When CsCu4P3 [R-3m, No. 166] is calculated with HSE03, the cell volume per atom is 18.8 A^3/atom. We ran optB88-vdW on SnGeBi2S5 [R3m, No. 160] and found that its cell volume per atom is 26.0 A^3/atom. When YHBr2 [P63/mmc, No. 194] is calculated with r2SCAN+D3(BJ), the harmonic mean of the directional hole effective masses is 1.743 m₀, the shear modulus (VRH average) is 17.86 GPa, the Young's modulus (Voigt–Reuss–Hill average) is 44.36 GPa, the elastic modulus C11 is 102.2 GPa and the elastic modulus C12 is 24.56 GPa. When Ca3BeN2O [P4/mmm, No. 123] is calculated with DFT (LDA), the ΔEf is -1.81 eV/atom. We ran PET-OMAD-S (machine-learned potential) on LaY2NC2 [P-3m1] (-2% biaxial strain in the (0001) plane) (remark: without LO-TO splitting) and found that its top zone-centre optical mode is 466 cm^-1. When Au4In2Sn3BiSb2 [I-42m, No. 121] is calculated with r2SCAN+SOC, the ΔEf is -0.05 eV/atom. When titanium triselenide (TiSe3) [P21/m, No. 11] (shear strain of +1.2% between the [010] and [100] directions) is calculated with rVV10 (remark: without LO-TO splitting), the top zone-centre optical mode is 308 cm^-1. We ran DFT-r2SCAN on Mg3CdO4 [P3m1] and found that its electron band mass is 0.39 m₀.